Computed values

vdW-DF-cx gives Sr2TeCl2 (space group #166) a lowest zone-center optical phonon frequency (negative if imaginary) of 72.68 cm-1. DFT-PBEsol gives Ni3AuZn (space group #15) a cell volume per atom of 12 Å³ per atom. HSE06+BSE predicts that AlBiO3 (space group #12) (under biaxial strain of -2% in the (001) plane) has a median of the optical transition energies of 6.404 eV. DFT (r2SCAN) gives Sb2RuFeO6 (space group #8) (uniaxially strained by -1.5% along [100]) a density of electronic states g(E) within roughly 0.2 eV on either side of the Fermi level of 0.264 states/eV per atom, an electron spin polarization in an energy window around EF of -99.81 %, a maximum local spin moment of 4.053 μ_B, a strain-induced change in total energy of 1.061 meV atom⁻¹ and an applied uniaxial stress (σ > 0 for tension) of -1.482 GPa. DFT-PBEsol predicts that MnGe3S2Te2 (space group #166) has a maximum local spin moment of 4.232 μ_B. HSE12s gives Cu2Au3Sb (space group #65) an incompressibility of 112 GPa. HISS predicts that HfIr3 (space group Pm-3m) has a calculated bandgap of 0.0 eV. DFT-PBEsol predicts that Sr3NiO4 (space group #221) (remark: not the ground state) has a calculated bandgap of 0.0 eV. DFT (r2SCAN) predicts that Rb2Mn2Nb4O13 (space group #12) has a magnetic moment of 0.5 μB per atom. DFT (LDA) predicts that LiGe2 (space group #166) (uniaxially strained by +2% along [0001]) has a cell volume per atom of 19 Å³ per atom. DFT-PBEsol gives Pd3Si4 (space group C2/m) (+2% biaxial strain in the (100) plane) a strain-induced change in total energy of 8.569 meV atom⁻¹ and an average in-plane stress (σxx + σyy)/2 (tensile > 0) of 4.368 GPa. rev-vdW-DF2 predicts that Ge2S2TeSe (space group #26) has an E_f of -0.2 eV/atom. r2SCAN+D3(BJ) predicts that C18H16N2O4 (space group #2) (remark: doubtful) has a directional harmonic mean hole mass ⟨1/mh*⟩⁻¹ of 4.290 m₀. PET-OMat-S (machine-learned potential) gives HfCr3C2N2 (space group R-3m) (remark: not the ground state) a cell volume per atom of 10 Å³ per atom. PET-OMat-S (machine-learned potential) predicts that ScIrCoSi (space group #216) has an E_f of -0.7 eV/atom. DFT (r2SCAN) predicts that MgBr2 (space group I-42d) has a ρ of 3.043 g/cc, an average distance from each atom to its closest neighbor of 2.505 Å, a unit cell dimension a of 5.975 Å, a lattice constant c of 11.26 Å and a mean distance d_avg of the 4 nearest atoms from the Mg site of 2.505 Å. Experimentally, MgBr2 (trigonal, P-3m1) has a density of 3.72 g/cm³. DFT (r2SCAN) predicts that Nb3GeO6 (space group P6322) (+1.6% biaxial strain in the (0001) plane, other dimensions held) has a density of electronic states g(E) within roughly 0.4 eV on either side of the Fermi level of 0.434 states/eV per atom, a strain-induced change in total energy of 8.935 meV atom⁻¹ and an average in-plane stress (σxx + σyy)/2 (tensile > 0) of 7.043 GPa. hybrid DFT (HSE06) gives Sr5Mn5O13 (space group #83) (remark: not the ground state) a magnetic moment of 0.8 μB per atom. DFT (r2SCAN) predicts that MgScAl6 (space group #123) (under biaxial strain of -0.5% in the (001) plane) (remark: doubtful: the k-mesh, or the interpolation on it, may be too coarse) has a lattice constant c of 4.103 Å, a shortest Mg nearest-neighbour distance of 2.883 Å and a largest Mg–ligand distance in the first coordination shell of 2.885 Å. LAK gives NaMgSb (space group #129) (uniaxially strained by -1% along [110]) a directional harmonic mean hole mass ⟨1/mh*⟩⁻¹ of 0.330 m₀ and an applied uniaxial stress (σ > 0 for tension) of -0.315 GPa. rVV10 predicts that molybdenum trisulfide (MoS3) (space group #63) has a ρ of 3.543 g/cc, an average distance from each atom to its closest neighbor of 2.253 Å, a unit cell dimension a of 4.321 Å, a cell parameter along the b axis of 17.89 Å, a lattice constant c of 4.658 Å and an average first-shell bond length around the S site of 2.328 Å. HISS predicts that Ti2Sn (space group #194) (uniaxially strained by -1.5% along [11-20]) has a strain-induced change in total energy of 2.578 meV atom⁻¹ and an applied uniaxial stress (σ > 0 for tension) of -3.009 GPa. PBEsol+DMFT gives Ir2Co2RhAl5 (space group #12) a maximum long-time d-shell magnetic moment in the paramagnetic phase of 0.258 μ_B, a largest instantaneous d-shell magnetic moment of 1.359 μ_B and a m*/m_band of 1.371. DFT-PBEsol gives TaGeNi12Ga2 (space group I4/mmm) a cell volume per atom of 11 Å³ per atom.